Relaxed structures from a DFT study of an ordered monolayer of the amine C18H39N (R-NH2 → RNH2*, R = octadecyl) on bare Re(0001)

They can include metastable forms, forms that only their symmetry keeps from distorting, and reference structures, such as a clean host or a free molecule. Many lattices were held, and may come from another functional. Learned potentials proposed many of the starting structures, and made any amorphous part.

A slab (18 C, 39 H, 1 N and 12 Re atoms), relaxed in rev-vdW-DF2 with the first 6 atoms held:
70
Lattice="0 4.7658 0 -4.1273 -2.3829 0 0 0 48" pbc="T T F"
Re -1.376 -0.794 1
Re -2.752 1.589 1
Re 0 1.589 1
Re -2.752 -1.589 3.226
Re -1.376 0.794 3.226
Re 0 3.177 3.226
Re -1.381 -0.793 5.529
Re -2.772 1.59 5.535
Re -0.013 1.605 5.534
Re -2.754 -1.587 7.617
Re -1.384 0.797 7.617
Re -0.014 3.188 7.716
N -4.028 0.716 10.028
H -3.188 0.125 10.114
H -0.711 2.535 10.315
H -3.134 2.567 10.328
H -0.715 0.11 10.774
C -3.888 1.934 10.843
H -2.546 1.08 12.297
C -3.475 1.685 12.29
H -2.502 -1.167 12.494
H -0.112 3.46 12.811
C -3.23 -1.784 13.056
H -0.039 1.191 13.088
H -1.785 2.155 14.433
C -2.712 2.76 14.476
H -1.713 -0.099 14.649
H -3.44 2.153 15.046
C -2.425 -0.713 15.233
H -3.354 -0.114 15.3
C -1.864 -0.944 16.635
H -0.942 3.212 16.563
H -0.84 0.951 16.799
H -2.578 3.215 17.224
C -1.551 0.343 17.39
H -2.472 0.953 17.47
H -0.058 4.258 18.703
C -0.977 0.104 18.785
H -4.078 -0.384 18.949
H -1.688 -0.504 19.377
C -0.658 1.389 19.543
H -1.578 1.999 19.632
H -3.284 -1.848 20.846
C -0.075 1.146 20.934
H -3.176 0.658 21.097
H -0.783 0.537 21.529
C -3.881 0.047 21.693
H -0.674 3.038 21.785
H -2.375 -0.809 22.989
C -3.294 -0.198 23.081
H -2.264 1.694 23.25
H -4 -0.809 23.676
C -2.971 1.083 23.843
H -3.889 1.693 23.936
H -1.465 0.226 25.141
C -2.387 0.834 25.233
H -1.359 2.726 25.41
H -3.093 0.22 25.823
C -2.074 2.116 25.995
H -2.995 2.726 26.069
H -0.586 1.282 27.332
C -1.514 1.884 27.398
H -0.503 3.782 27.573
H -2.227 1.274 27.983
H -2.149 -0.988 28.202
C -1.223 3.176 28.153
H -3.873 -0.012 29.546
C -0.687 2.946 29.565
H -0.488 3.897 30.084
H -1.409 2.377 30.174

A slab (18 C, 39 H, 1 N and 12 Re atoms), relaxed in rev-vdW-DF2 with the first 6 atoms held:
70
Lattice="0 4.7658 0 -4.1273 -2.3829 0 0 0 48" pbc="T T F"
Re -1.376 -0.794 1
Re -2.752 1.589 1
Re 0 1.589 1
Re -2.752 -1.589 3.226
Re -1.376 0.794 3.226
Re 0 3.177 3.226
Re -1.384 -0.799 5.527
Re -2.777 1.585 5.53
Re -0.018 1.598 5.527
Re -2.769 -1.59 7.611
Re -1.392 0.798 7.613
Re -0.015 3.17 7.706
N -0.042 3.272 10.011
H -0.149 4.291 10.123
H -2.117 0.742 10.316
H -0.931 2.831 10.278
H -3.03 -0.712 10.732
C -3.045 0.392 10.819
C -3.07 0.854 12.27
H -3.129 1.96 12.287
H -0.929 0.73 12.5
H -3.987 0.491 12.773
C -1.837 0.408 13.047
H -1.794 -0.699 13.076
H -1.846 2.067 14.426
C -1.788 0.961 14.468
H -3.768 -1.515 14.671
H -2.688 0.634 15.023
C -0.539 0.555 15.239
H -0.486 4.216 15.3
C -0.479 1.147 16.643
H -0.538 2.251 16.577
H -2.458 -1.319 16.842
H -1.375 0.833 17.213
C -3.353 -1.625 17.417
H -3.298 2.037 17.492
H -3.35 0.086 18.738
C -3.291 -1.017 18.815
H -1.142 3.669 19.014
H -0.058 1.059 19.39
C -2.037 3.366 19.591
H -1.981 2.262 19.671
H -2.029 0.317 20.906
C -1.973 -0.786 20.987
H -3.95 1.517 21.18
H -2.866 -1.09 21.565
H -0.662 2.494 21.843
C -0.716 3.598 21.761
H -0.703 0.551 23.075
C -0.648 4.213 23.156
H -2.624 1.747 23.346
H -1.54 -0.855 23.736
C -3.517 1.446 23.927
H -3.465 0.342 24.006
H -3.495 -1.606 25.249
C -3.445 2.056 25.325
H -1.295 1.963 25.518
H -0.212 4.137 25.903
C -2.19 1.659 26.095
H -2.142 0.555 26.161
H -2.142 3.357 27.439
C -2.115 2.252 27.5
H -4.099 -0.266 27.707
H -3.017 1.96 28.07
H -0.85 0.716 28.319
C -0.873 1.82 28.274
C -0.808 2.392 29.688
H -0.779 3.495 29.675
H -4.039 -0.342 30.226
H -1.69 2.092 30.278

A slab (18 C, 39 H, 1 N and 12 Re atoms), relaxed in rev-vdW-DF2 with the first 6 atoms held:
70
Lattice="0 4.7658 0 -4.1273 -2.3829 0 0 0 48" pbc="T T F"
Re -1.376 -0.794 1
Re -2.752 1.589 1
Re 0 1.589 1
Re -2.752 -1.589 3.226
Re -1.376 0.794 3.226
Re 0 3.177 3.226
Re -1.378 -0.791 5.526
Re -2.773 1.592 5.533
Re -0.012 1.607 5.535
Re -2.756 -1.591 7.616
Re -1.376 0.799 7.617
Re -0.016 3.189 7.72
N -4.039 0.689 10.036
H -3.963 -0.332 10.15
H -3.115 1.096 10.225
H -1.926 3.3 10.506
H -0.927 -0.036 10.79
C -0.951 3.63 10.918
C -0.817 3.226 12.385
H -2.787 0.987 12.496
H -0.871 2.122 12.455
H -1.697 3.608 12.938
C -3.67 1.322 13.073
H -3.64 2.43 13.062
H -3.602 -0.296 14.5
C -3.548 0.81 14.509
H -1.394 0.908 14.633
H -0.297 3.53 15.095
C -2.271 1.234 15.224
H -2.217 2.339 15.262
H -2.222 -0.437 16.594
C -2.165 0.668 16.639
H -0.01 0.758 16.778
H -3.043 0.989 17.231
C -0.89 1.07 17.373
H -0.836 2.175 17.435
H -0.848 4.138 18.71
C -0.791 0.476 18.776
H -2.764 2.945 18.924
H -1.672 0.786 19.37
C -3.647 -1.516 19.52
H -3.592 -0.413 19.595
H -3.61 1.537 20.84
C -3.551 2.64 20.916
H -1.397 2.721 21.066
H -0.304 0.564 21.512
H -2.223 -0.639 21.743
C -2.279 3.024 21.663
H -2.239 1.307 22.979
C -2.184 2.41 23.058
H -0.03 2.486 23.217
H -3.066 2.713 23.653
C -0.913 2.796 23.808
H -0.855 3.899 23.879
H -0.88 1.091 25.14
C -0.825 2.195 25.209
H -2.8 -0.11 25.377
H -1.71 2.504 25.797
C -3.686 0.208 25.96
H -3.629 1.312 26.014
H -3.652 -1.475 27.324
C -3.6 -0.37 27.372
H -1.451 -0.288 27.539
H -0.357 2.331 27.955
C -2.334 0.041 28.118
H -2.279 1.144 28.149
C -2.26 -0.515 29.538
H -2.295 3.147 29.537
H -1.33 -0.211 30.045
H -3.107 -0.159 30.148

A slab (36 C, 78 H, 2 N and 28 Re atoms), relaxed in rev-vdW-DF2 with the first 14 atoms held:
144
Lattice="-6.8788 -7.1486 0 4.1273 -2.3829 0 0 0 48" pbc="T T F"
Re -2.752 -7.943 1
Re -4.127 -5.56 1
Re -1.376 -5.56 1
Re -2.752 -3.177 1
Re 0 -3.177 1
Re 2.751 -3.177 1
Re 1.376 -0.794 1
Re -5.503 -6.354 3.226
Re -2.751 -6.354 3.226
Re 0 -6.354 3.226
Re -1.376 -3.971 3.226
Re 1.376 -3.971 3.226
Re 0 -1.589 3.226
Re 2.752 -1.589 3.226
Re -2.77 -7.938 5.52
Re -1.382 -5.561 5.544
Re -4.148 -5.54 5.548
Re -2.783 -3.182 5.537
Re -0.018 -3.158 5.534
Re 2.741 -3.181 5.532
Re 1.342 -0.792 5.538
Re -4.132 -8.716 7.615
Re -5.517 -6.355 7.627
Re -2.783 -6.37 7.625
Re -1.39 -3.985 7.616
Re 1.37 -3.975 7.611
Re -0.015 -1.596 7.723
Re -0.004 -6.343 7.755
N 0.054 -1.765 10.03
N -0.114 -6.441 10.097
H -0.171 -2.767 10.078
H 2.145 -1.587 10.094
H -0.643 -7.31 10.217
H -0.758 -5.67 10.301
H -2.16 -4.094 10.305
H -0.758 -1.253 10.391
H -5.927 -6.502 10.462
C 1.286 -1.441 10.784
C -3.045 -4.018 10.973
H 0.973 -4.271 11.094
C -5.614 -7.163 11.3
H -4.581 -6.877 11.576
H -3.037 -4.901 11.642
H 1.412 -2.135 11.635
C 1.172 -5.114 11.787
H -1.909 -2.601 12.124
H 3.414 -2.386 12.202
H -2.499 -7.197 12.387
C -6.541 -6.976 12.499
H -0.793 -5.232 12.735
C 0.26 -5.033 13.016
C -2.305 -7.982 13.145
H -0.106 -2.904 13.082
H 0.566 -0.595 13.262
H -1.264 -7.823 13.489
H 0.542 -5.84 13.721
C 0.35 -3.678 13.727
H 1.416 -3.389 13.828
H -4.304 -7.911 13.967
C -3.261 -7.816 14.323
H -3.215 -5.654 14.349
H -3.11 -8.65 15.036
H -1.001 -1.587 15.044
C -3.092 -6.494 15.063
H -1.334 -4.039 15.05
C -0.307 -3.631 15.108
H -2.053 -6.417 15.44
H 0.649 -1.76 15.649
C -0.361 -2.217 15.691
H -5.106 -6.377 15.845
H 0.249 -4.296 15.799
C -4.067 -6.324 16.225
H -3.969 -4.166 16.28
H -3.957 -7.176 16.924
C -3.867 -5.016 16.984
H 2.335 -2.58 16.987
C -0.882 -2.152 17.128
H -1.849 -2.687 17.196
H -2.828 -4.97 17.364
H -0.11 -0.167 17.529
C 3.063 -3.103 17.637
H -1.751 -7.248 17.77
H -0.185 -2.695 17.796
C -0.71 -7.21 18.147
H -0.582 -5.051 18.188
C -0.488 -5.898 18.896
H -4.74 -5.676 18.851
H 1.603 -1.104 18.911
C 2.593 -3.019 19.09
H 1.658 -3.602 19.21
H 0.555 -5.863 19.269
H -3.59 -8.146 19.435
C 2.357 -1.585 19.565
H -2.491 -5.721 19.695
H -0.788 -1.123 19.747
C -1.448 -5.69 20.065
H -1.307 -3.531 20.099
H -5.984 -6.728 20.823
H -1.353 -6.536 20.773
C -1.212 -4.376 20.808
C 1.898 -1.488 21.02
H -0.167 -4.347 21.175
H 0.971 -2.081 21.154
H -4.302 -6.607 21.356
C -5.23 -7.2 21.483
H -3.21 -4.191 21.618
H 2.655 -1.958 21.677
H 2.109 -4.387 22.024
C -2.165 -4.164 21.983
H -2.07 -5.011 22.69
C -1.922 -2.853 22.73
H -2.572 -7.575 22.753
C -5.698 -7.104 22.935
H -0.875 -2.828 23.092
H 0.252 -0.546 23.061
H -0.888 -7.461 23.283
C -1.817 -8.054 23.407
H 0.211 -5.038 23.545
H -4.945 -7.58 23.594
C 1.257 -5.029 23.91
H 1.423 -2.871 23.99
H -2.784 -3.506 24.601
H -3.255 -6.043 24.721
C 1.515 -3.734 24.679
C -2.279 -7.972 24.862
H -3.215 -8.551 24.982
H 2.563 -3.725 25.038
H -1.564 -5.963 25.231
C -2.499 -6.543 25.358
H -5.659 -6.086 25.511
H -0.471 -3.536 25.508
C 0.575 -3.537 25.869
H 0.769 -1.365 25.989
H 0.662 -4.405 26.548
C 0.856 -2.249 26.643
H -3.877 -4.503 26.717
C -2.943 -6.472 26.82
H -3.889 -7.032 26.94
H 1.878 -2.255 27.058
H -2.18 -4.473 27.249
C -3.124 -5.039 27.319
H -2.2 -6.995 27.45
H 0.155 -2.116 27.483
H -3.454 -5.011 28.369

A slab (36 C, 78 H, 2 N and 28 Re atoms), relaxed in rev-vdW-DF2 with the first 14 atoms held:
144
Lattice="-6.8788 -7.1486 0 4.1273 -2.3829 0 0 0 48" pbc="T T F"
Re -2.752 -7.943 1
Re -4.127 -5.56 1
Re -1.376 -5.56 1
Re -2.752 -3.177 1
Re 0 -3.177 1
Re 2.751 -3.177 1
Re 1.376 -0.794 1
Re -5.503 -6.354 3.226
Re -2.751 -6.354 3.226
Re 0 -6.354 3.226
Re -1.376 -3.971 3.226
Re 1.376 -3.971 3.226
Re 0 -1.589 3.226
Re 2.752 -1.589 3.226
Re -2.791 -7.947 5.548
Re -4.15 -5.562 5.512
Re -1.398 -5.542 5.535
Re -2.753 -3.179 5.541
Re -0.026 -3.18 5.534
Re 2.735 -3.157 5.546
Re 1.361 -0.801 5.54
Re -2.776 -6.359 7.615
Re -0.054 -6.354 7.601
Re -5.497 -6.343 7.621
Re 1.35 -3.978 7.624
Re -0.004 -1.602 7.623
Re -1.396 -3.96 7.74
Re 2.748 -1.606 7.759
H -2.806 -4.509 9.878
N -1.879 -4.064 9.999
H -1.826 -8.317 10.058
H 3.13 -2.819 10.124
N 3.046 -1.793 10.077
H -2.055 -3.093 10.287
H 2.151 -1.538 10.511
H -0.72 -5.711 10.563
C -2.69 -8.294 10.759
H 0.82 -3.82 10.814
H -2.941 -7.225 10.88
C -1.104 -4.782 11.027
C 0.032 -3.94 11.586
H -0.338 -2.916 11.793
H -1.772 -5.078 11.862
H 0.767 -0.46 11.888
H -4.402 -5.696 11.957
C -2.263 -8.933 12.08
C -5.204 -5.814 12.715
H 0.896 -5.591 12.695
H -3.104 -8.968 12.794
C 0.57 -4.548 12.877
H 2.608 -3.825 12.864
H -1.392 -7.171 12.984
C 1.713 -3.764 13.511
H -0.264 -4.619 13.606
H 1.444 -2.689 13.558
H -4.253 -7.508 13.672
H -2.73 -5.474 13.914
C -4.636 -6.509 13.956
C -3.525 -5.716 14.649
H -5.451 -6.695 14.68
C 2.055 -4.262 14.913
H -1.918 -2.976 14.887
H 0.042 -1.461 14.883
H -3.93 -4.741 14.985
H -2.455 -7.399 15.494
H 3.18 -2.495 15.461
C -0.837 -1.215 15.51
H 1.184 -4.093 15.578
C -2.901 -6.446 15.841
H -1.05 -5.318 15.855
H -3.697 -6.729 16.557
C -1.838 -5.624 16.573
H -2.294 -4.682 16.939
H 1.584 -1.419 16.855
H -0.536 -2.737 17.017
C -0.561 -1.632 16.952
H -0.716 -7.293 17.381
H -6.139 -7.109 17.396
C 0.749 -1.065 17.492
H 2.725 -3.69 17.596
C -1.189 -6.361 17.748
H 0.638 -5.197 17.783
H -1.976 -6.681 18.458
C -0.149 -5.521 18.493
H -3.696 -8.453 18.799
H -0.627 -4.592 18.86
C 1.031 -1.442 18.945
H 1.012 -2.544 19.051
H -4.483 -6.955 19.318
H -3.137 -4.793 19.306
C -4.507 -8.056 19.443
H 0.216 -1.058 19.59
C -3.624 -3.867 19.67
H -1.813 -2.68 19.711
H -0.283 -6.58 20.377
C -2.598 -3.013 20.418
H -2.059 -8.29 20.726
H 1.038 -4.472 20.78
C -4.212 -8.405 20.899
H 2.63 -2.356 21.029
H -2.824 -6.783 21.248
H -1.45 -4.656 21.242
C -2.858 -7.883 21.377
H -5.013 -7.996 21.545
C -1.943 -3.73 21.6
H -0.139 -2.534 21.63
H -2.727 -4.06 22.309
C -0.922 -2.865 22.34
H -4.529 -5.743 22.664
H -1.417 -1.94 22.695
C -2.556 -8.233 22.832
H -2.598 -9.333 22.96
H -1.163 -6.618 23.188
H 0.234 -4.495 23.176
C -1.202 -7.718 23.314
H -3.355 -7.823 23.48
C -0.263 -3.57 23.527
H 1.533 -2.365 23.543
H -1.045 -3.898 24.239
C 0.753 -2.692 24.257
H -2.876 -5.551 24.614
H 0.253 -1.766 24.602
C -5.03 -5.69 24.77
H -5.055 -6.79 24.892
H 1.916 -4.308 25.111
H -3.662 -4.055 25.133
C -3.686 -5.155 25.259
H -1.71 -7.679 25.417
H 3.22 -2.188 25.447
C 1.418 -3.378 25.451
H 0.641 -3.699 26.172
C 2.436 -2.49 26.166
H 1.939 -1.554 26.484
H -1.216 -5.312 26.571
C -3.383 -5.502 26.717
H -3.39 -6.601 26.839
H -2.038 -3.835 27.121
H -0.534 -1.712 27.087
C -2.045 -4.935 27.191
H -4.199 -5.12 27.359
C 3.079 -3.163 27.377
H 3.821 -2.509 27.86
H 2.321 -3.426 28.133
H -1.832 -5.205 28.237

A slab (36 C, 78 H, 2 N and 28 Re atoms), relaxed in rev-vdW-DF2 with the first 14 atoms held:
144
Lattice="-6.8788 -7.1486 0 4.1273 -2.3829 0 0 0 48" pbc="T T F"
Re -2.752 -7.943 1
Re -4.127 -5.56 1
Re -1.376 -5.56 1
Re -2.752 -3.177 1
Re 0 -3.177 1
Re 2.751 -3.177 1
Re 1.376 -0.794 1
Re -5.503 -6.354 3.226
Re -2.751 -6.354 3.226
Re 0 -6.354 3.226
Re -1.376 -3.971 3.226
Re 1.376 -3.971 3.226
Re 0 -1.589 3.226
Re 2.752 -1.589 3.226
Re -2.784 -7.951 5.545
Re -1.382 -5.571 5.541
Re -4.145 -5.549 5.533
Re -2.784 -3.181 5.537
Re -0.017 -3.171 5.513
Re 2.727 -3.154 5.548
Re 1.366 -0.792 5.54
Re -5.499 -6.353 7.623
Re -2.767 -6.341 7.622
Re 1.361 -3.962 7.616
Re -1.408 -3.937 7.604
Re -0.014 -1.609 7.62
Re -0.024 -6.353 7.741
Re -4.122 -8.739 7.759
H -0.293 -4.868 9.89
N -0.192 -5.891 10.003
N -3.807 -8.908 10.074
H -2.875 -8.469 10.112
H -0.578 -1.421 10.053
H -1.115 -6.249 10.277
H -4.47 -8.259 10.514
H -2.316 -3.643 10.596
H -3.142 -5.944 10.796
C 3.085 -3.074 10.752
H 2.034 -3.4 10.859
C -3.316 -3.807 11.042
C -3.45 -5.221 11.58
H -4.518 -5.44 11.78
H 0.7 -5.476 11.885
H 0.769 -0.455 11.899
H -0.047 -2.891 11.959
C -0.289 -0.742 12.081
H -1.593 -5.138 12.697
C -0.342 -2.136 12.716
H -2.241 -7.51 12.849
H 3.442 -2.377 12.79
C -2.657 -5.388 12.873
H -1.391 -2.371 12.981
H -3.817 -7.092 13.534
C -2.755 -6.775 13.497
H -3.022 -4.64 13.606
H 1.597 -2.121 13.678
H 0.593 -4.451 13.919
C 0.539 -2.285 13.959
C 0.401 -3.642 14.651
H 0.294 -1.485 14.682
C -2.163 -6.825 14.904
H -5.593 -6.484 14.879
H -1.136 -6.409 14.885
H -0.648 -3.778 14.98
H -3.133 -8.683 15.445
C -2.123 -8.228 15.501
H 2.386 -3.723 15.512
H -2.75 -6.157 15.565
C 1.336 -3.818 15.85
H -2.838 -3.603 15.86
C 1.156 -5.152 16.579
H 1.175 -2.99 16.566
C -1.635 -8.258 16.947
H -4.887 -7.847 16.863
H 0.112 -5.231 16.941
H -4.789 -5.35 17.018
H -0.968 -2.908 17.391
H 0.304 -0.681 17.396
C -5.61 -7.292 17.494
H -2.337 -7.686 17.585
H -2.11 -5.123 17.808
C -2.013 -2.959 17.756
H 2.001 -4.495 18.461
C -2.224 -4.273 18.51
H 2.676 -2.131 18.818
C -5.15 -7.342 18.948
H -3.269 -4.32 18.875
H -4.205 -6.775 19.055
H -0.223 -4.425 19.33
H 0.987 -2.187 19.346
C 1.932 -1.618 19.46
H -5.891 -6.822 19.588
C -1.27 -4.462 19.692
H -1.391 -6.624 19.755
H -1.379 -3.609 20.39
C -1.497 -5.769 20.453
H -2.544 -5.803 20.814
H -0.774 -1.232 20.778
C 2.389 -1.682 20.915
H -3.55 -8.256 21.032
H 0.499 -5.935 21.28
H 1.663 -3.685 21.296
C 2.602 -3.109 21.417
C -0.55 -5.963 21.638
H 1.641 -1.175 21.557
H -4.814 -5.74 21.697
H -0.655 -5.11 22.335
C -0.792 -7.27 22.395
H -1.841 -7.296 22.749
H -0.112 -2.722 22.748
C 3.051 -3.172 22.876
H -0.14 -0.21 22.997
H -2.93 -5.065 23.238
H -1.8 -2.79 23.274
C -0.86 -2.213 23.387
H 2.298 -2.666 23.511
H -4.13 -7.249 23.623
C -3.982 -5.091 23.587
H 0.038 -6.625 24.289
C -4.237 -6.403 24.33
H -5.29 -6.427 24.673
H 0.546 -4.209 24.722
C -0.403 -2.268 24.845
H 0.539 -1.696 24.954
H -2.258 -6.593 25.19
H -1.139 -4.26 25.254
C -0.195 -3.69 25.362
H -3.448 -8.781 25.522
C -3.313 -6.627 25.528
H -1.146 -1.752 25.483
C -3.573 -7.953 26.243
H -3.428 -5.791 26.245
H -4.63 -7.988 26.566
H -2.962 -3.352 26.712
C 0.267 -3.751 26.819
H 1.222 -3.202 26.92
H -1.6 -8.154 27.157
H -0.521 -5.731 27.277
C 0.434 -5.183 27.326
C -2.663 -8.179 27.45
H -0.461 -3.213 27.454
H -2.856 -9.155 27.924
H -2.814 -7.4 28.214
H 0.783 -5.21 28.37

A slab (18 C, 39 H, 1 N and 16 Re atoms), relaxed in rev-vdW-DF2 with the first 8 atoms held:
74
Lattice="-2.7515 -4.7658 0 4.1273 -2.3829 0 0 0 48" pbc="T T F"
Re 1.376 -5.56 1
Re 0 -3.177 1
Re 2.751 -3.177 1
Re 1.376 -0.794 1
Re -1.376 -3.971 3.226
Re 1.376 -3.971 3.226
Re 0 -1.589 3.226
Re 2.752 -1.589 3.226
Re 1.361 -5.551 5.518
Re -0.022 -3.151 5.538
Re 2.749 -3.174 5.544
Re 1.345 -0.786 5.535
Re -0.014 -6.331 7.62
Re -1.401 -3.967 7.631
Re 1.341 -3.973 7.615
Re -0.009 -1.586 7.737
H -1.138 -2.158 10.038
N -0.245 -1.643 10.024
H 3.669 -3.053 10.275
H -0.242 -5.927 10.459
H 1.072 -3.178 10.57
C 0.699 -2.229 11.002
C 1.845 -1.285 11.342
H -1.316 -5.038 11.537
H 0.153 -2.484 11.933
H 1.705 -5.427 12.164
H 3.051 -2.762 12.389
C 2.626 -1.756 12.57
C 0.989 -5.567 13
H 0.556 -4.566 13.196
H 1.924 -1.888 13.417
H -1.926 -4.651 14.036
H -0.596 -2.497 13.956
C 1.732 -6.053 14.246
C -1.334 -2.697 14.759
H 2.322 -4.102 14.981
H 0.996 -6.242 15.052
H 1.206 -2.042 15.713
H -0.132 -4.182 15.778
C -0.6 -3.202 16.001
C 0.467 -2.236 16.517
H 0.001 -1.256 16.738
H -1.336 -3.399 16.805
H 0.255 -6.354 17.467
H 1.661 -3.727 17.539
C 1.198 -2.744 17.759
C 2.27 -1.782 18.273
H -0.944 -5.567 18.497
H 0.461 -2.936 18.565
H 2.064 -5.909 19.216
H 3.464 -3.277 19.29
C 3.004 -2.294 19.513
C 1.328 -6.1 20.024
H 0.869 -5.117 20.249
H 2.269 -2.484 20.321
H -1.604 -5.214 21.036
H -0.252 -3.082 20.974
C -2.065 -4.232 21.262
C -0.991 -3.273 21.778
H 2.676 -4.673 22
H 1.326 -6.809 22.068
H 1.559 -2.647 22.739
H 0.195 -4.769 22.803
C -0.263 -3.785 23.023
C 0.811 -2.826 23.539
H 0.354 -1.838 23.747
H -1.003 -3.972 23.828
H 3.359 -2.165 24.527
H 1.985 -4.311 24.588
C 1.526 -3.325 24.797
C 2.595 -2.353 25.302
H 0.778 -3.502 25.593
H 2.151 -1.378 25.567
H 3.112 -2.742 26.195

A slab (18 C, 39 H, 1 N and 16 Re atoms), relaxed in rev-vdW-DF2 with the first 8 atoms held:
74
Lattice="2.7515 4.7658 0 -5.503 0 0 0 0 48" pbc="T T F"
Re -2.751 1.589 1
Re 0 1.589 1
Re -1.376 3.971 1
Re 1.376 3.971 1
Re -4.127 0.794 3.226
Re -1.376 0.794 3.226
Re -2.751 3.177 3.226
Re 0 3.177 3.226
Re -2.739 1.583 5.538
Re -0.014 1.58 5.541
Re -1.376 3.972 5.523
Re 1.376 3.989 5.539
Re -4.118 0.8 7.616
Re -2.748 3.181 7.617
Re 0.009 3.173 7.617
Re -1.382 0.794 7.743
N -1.247 0.807 10.036
H -0.235 0.664 10.129
H -1.439 1.778 10.315
H 0.659 3.678 10.295
H -3.812 0.824 10.42
C 0.773 4.604 10.891
C -3.338 0.371 11.319
H -1.225 4.281 11.614
H 1.379 4.36 11.785
H -2.768 2.307 12.14
H 0.223 2.192 12.195
C -3.287 1.383 12.466
C 0.832 1.748 13.006
H 0.304 0.818 13.303
H -2.676 0.968 13.292
H -1.116 3.517 13.911
H 1.412 3.629 13.912
C 0.872 2.704 14.197
C -0.514 3.072 14.729
H -1.05 2.148 15.025
H -4.034 2.25 15.012
H -5.225 0.063 15.636
H -2.699 0.199 15.614
C -0.476 4.037 15.914
C -1.861 4.395 16.452
H 0.132 3.596 16.727
H -2.385 3.468 16.76
H -4.054 1.532 17.321
H -1.075 1.382 17.356
C -4.575 0.603 17.629
C -0.457 0.957 18.171
H -3.96 0.173 18.443
H -0.974 0.029 18.487
H 0.1 2.865 19.028
H -2.422 2.716 19.078
C -0.417 1.937 19.343
C -1.8 2.292 19.891
H -2.316 1.364 20.211
H 0.202 1.512 20.157
H -1.238 4.202 20.74
H 1.743 4.052 20.814
C -1.752 3.274 21.061
C -3.13 3.628 21.621
H -3.643 2.701 21.946
H -1.126 2.85 21.869
H 0.193 0.772 22.464
H -2.327 0.629 22.561
C 2.432 4.611 22.791
C -1.692 0.202 23.362
H -2.439 4.187 23.594
H 0.547 4.041 23.689
H -1.118 2.107 24.208
H -3.655 1.964 24.329
C -1.627 1.181 24.535
C -3.005 1.523 25.103
H -0.991 0.751 25.331
H -3.512 0.619 25.481
H -2.937 2.242 25.935

A slab (18 C, 39 H, 1 N and 16 Re atoms), relaxed in rev-vdW-DF2 with the first 8 atoms held:
74
Lattice="-2.7515 -4.7658 0 4.1273 -2.3829 0 0 0 48" pbc="T T F"
Re 1.376 -5.56 1
Re 0 -3.177 1
Re 2.751 -3.177 1
Re 1.376 -0.794 1
Re -1.376 -3.971 3.226
Re 1.376 -3.971 3.226
Re 0 -1.589 3.226
Re 2.752 -1.589 3.226
Re 1.353 -5.537 5.534
Re -0.004 -3.176 5.544
Re 2.718 -3.169 5.539
Re 1.361 -0.787 5.517
Re -0.015 -6.33 7.632
Re -1.403 -3.972 7.62
Re -0.015 -1.556 7.615
Re 1.371 -3.963 7.735
N 1.299 -3.701 10.024
H 1.31 -2.67 10.016
H 0.344 -3.989 10.272
H -1.891 -3.938 10.477
H -0.847 -1.69 10.59
C 2.268 -4.219 11.014
C 2.017 -5.68 11.359
H 0.937 -5.827 11.561
H 2.209 -3.613 11.941
H 1.398 -1.103 12.169
H -0.225 -3.611 12.398
C -1.309 -3.741 12.584
C -1.586 -5.183 13.009
H 0.082 -0.537 13.204
H -1.539 -3.067 13.433
H 1.809 -2.969 13.934
H 0.286 -5.52 14.046
C -0.799 -5.597 14.252
C 1.627 -2.24 14.748
H 0.545 -2.311 14.974
H -1 -4.871 15.065
H 2.312 -4.786 15.643
H 3.514 -2.569 15.754
C 2.432 -2.651 15.979
C 2.12 -4.066 16.464
H 1.038 -4.149 16.685
H 2.242 -1.931 16.799
H -1.318 -4.231 17.351
H -0.121 -2.009 17.475
C -1.203 -2.096 17.695
C -1.513 -3.514 18.174
H 1.532 -5.983 18.395
H 2.728 -3.763 18.517
H 1.933 -1.298 19.065
H 0.374 -3.839 19.187
C -0.709 -3.928 19.406
C -1.016 -5.346 19.887
H 0.653 -0.669 20.106
H -0.907 -3.212 20.228
H 2.433 -3.129 20.797
H 0.87 -5.67 20.901
C -0.213 -5.756 21.121
C 2.229 -2.404 21.611
H 1.145 -2.491 21.823
H -0.409 -5.034 21.938
H -1.201 -2.562 22.548
H -0.021 -0.334 22.642
C 3.023 -2.803 22.855
C 2.711 -4.214 23.354
H 1.626 -4.302 23.555
H 2.82 -2.076 23.666
H -0.753 -4.384 24.325
H 0.448 -2.14 24.406
C -0.636 -2.222 24.61
C -0.965 -3.631 25.104
H -2.033 -3.721 25.363
H -0.849 -1.489 25.411
H -0.378 -3.898 25.996
